* 4H-carborundum, B_C-Fᵢ pair, 4H polytype, charge -1, spin 1/2, on the quasi-cubic site of C, about Cs symmetry, nucleus: Si with 3 C at 1.87 to 1.90 Å and 1 B at 1.91 Å, 1.91 Å from the atom with the most spin: PBEsol on HSE06 geometries (remark: this charge is never the stable one) net spin on the atom (in its Voronoi cell) 0.043 electrons
* monoclinic hafnium(IV) oxide, Ba_Hf-Ba_Hf pair, charge -1, spin 1/2, about C1 symmetry, nucleus: Hf with 7 O at 2.01 to 2.28 Å, 2.01 Å from the atom with the most spin: PBEsol on HSE06 geometries (remark: this charge is never the stable one) net spin on the atom (in its Voronoi cell) -0.013 electrons
* HfZrO4 (Pc), W on Hf's site next to Y on Zr's site, polar orthorhombic phase, Hf and Zr in alternate (001) planes, charge -1, spin 1, about C1 symmetry, nucleus: Y with 8 O at 2.18 to 3.06 Å, part of the defect, 3.74 Å from the atom with the most spin: r2SCAN on HSE06 geometries net spin on the atom (in its Voronoi cell) 0.004 electrons
* germanium-I, Cu_Ge defect, at the measured lattice, charge -1, spin 1, about C3v symmetry, nucleus: Ge with 1 Cu at 2.31 Å and 3 Ge at 2.45 Å, 2.31 Å from the atom with the most spin: r2SCAN on HSE06 geometries (remark: the ground state is unsure; probably depends on the cell's size; sensitive to the k-mesh) net spin on the atom (in its Voronoi cell) 0.005 electrons
* cubic yttrium sesquioxide, Al_Y-Hᵢ pair, charge +2, spin 1/2, on the Y site with 6 O at a mean 2.28 Å, about C1 symmetry, nucleus: Y with 6 O at 2.19 to 2.41 Å, 2.32 Å from the atom with the most spin: HSE06 net spin on the atom (in its Voronoi cell) -0.005 electrons, net s spin on the atom (in its PAW sphere) -0.001 electrons, net p spin on the atom (in its PAW sphere) -0.004 electrons, net d spin on the atom (in its PAW sphere) -0.007 electrons, net f spin on the atom (in its PAW sphere) 0.001 electrons
* monoclinic ZrO2 (P21/c), Ga on Zr's site next to Ti on Zr's site, charge 0, spin 1/2, about C1 symmetry, nucleus: Ti with 7 O at 1.85 to 2.48 Å, part of the defect, 1.96 Å from the atom with the most spin: DD-PBE0 on HSE06 geometries (remark: a lower, rearranged state exists) net spin on the atom (in its Voronoi cell) -0.035 electrons
* diamond (carbon), Li_C defect, charge 0, spin 3/2, about C3v symmetry, nucleus: C with 3 C at 1.48 Å and 1 Li at 1.74 Å, with the most spin: r2SCAN on HSE06 geometries net spin on the atom (in its Voronoi cell) 0.524 electrons
* wurtzite GaN (P63mc), Al on Ga's site next to Mn on Ga's site, charge 0, spin 2, about Cs symmetry, nucleus: Ga with 4 N at 1.94 to 1.95 Å, 3.2 Å from the atom with the most spin, mean of 2 alike: DD-PBE0 on HSE06 geometries net spin on the atom (in its Voronoi cell) 0.011 electrons
* diamond cubic Si (Fd-3m), Ge on Si's site next to Se on Si's site, charge +1, spin 1/2, about C3v symmetry, nucleus: Si with 4 Si at 2.35 to 2.36 Å, 5.78 Å from the atom with the most spin, mean of 3 alike: HSE06 (remark: probably depends on the cell's size) net spin on the atom (in its Voronoi cell) 0.007 electrons, net s spin on the atom (in its PAW sphere) 0.002 electrons, net p spin on the atom (in its PAW sphere) 0.002 electrons
* beta-trisilicon tetranitride, Re_Si defect, charge +2, spin 1/2, about Cs symmetry, nucleus: Si with 4 N at 1.71 to 1.77 Å, 3.05 Å from the atom with the most spin: HSE06 net spin on the atom (in its Voronoi cell) 0.012 electrons, net s spin on the atom (in its PAW sphere) 0.004 electrons, net p spin on the atom (in its PAW sphere) 0.007 electrons, net d spin on the atom (in its PAW sphere) 0.002 electrons
* cubic gallium monophosphide, Os_Ga defect, charge 0, spin 1/2, about C3v symmetry, nucleus: P with 1 Os at 2.27 Å and 3 Ga at 2.37 to 2.40 Å, 2.27 Å from the atom with the most spin, mean of 3 alike: r2SCAN on HSE06 geometries net spin on the atom (in its Voronoi cell) 0.038 electrons
* ZB gallium monoarsenide, Taᵢ defect, charge +2, spin 3/2, about Td symmetry, nucleus: Ta with 4 Ga at 2.67 to 2.68 Å and 6 As at 2.84 Å, part of the defect and with the most spin: HSE06 net spin on the atom (in its Voronoi cell) 1.843 electrons, net s spin on the atom (in its PAW sphere) 0.247 electrons, net p spin on the atom (in its PAW sphere) 0.001 electrons, net d spin on the atom (in its PAW sphere) 1.486 electrons
* sinoite (disilicon dinitride oxide), Sc_Si defect, charge 0, spin 1/2, about C1 symmetry, nucleus: Si with 1 O at 1.62 Å and 3 N at 1.71 to 1.75 Å, 1.75 Å from the atom with the most spin: HSE06 net spin on the atom (in its Voronoi cell) 0.001 electrons, net s spin on the atom (in its PAW sphere) -0.003 electrons, net p spin on the atom (in its PAW sphere) -0.008 electrons, net d spin on the atom (in its PAW sphere) 0.005 electrons
* 2H-aluminium nitride, W_Al defect, charge +1, spin 1, about C3v symmetry, nucleus: W with 5 N at 1.97 to 2.72 Å, part of the defect and with the most spin: DD-PBE0 on HSE06 geometries net spin on the atom (in its Voronoi cell) 1.446 electrons
* alpha-aluminum(III) oxide, Os_Al defect, charge +3, spin 1, about C1 symmetry, nucleus: Os with 6 O at 1.83 to 1.96 Å, part of the defect and with the most spin: DD-PBE0 on HSE06 geometries net spin on the atom (in its Voronoi cell) 1.345 electrons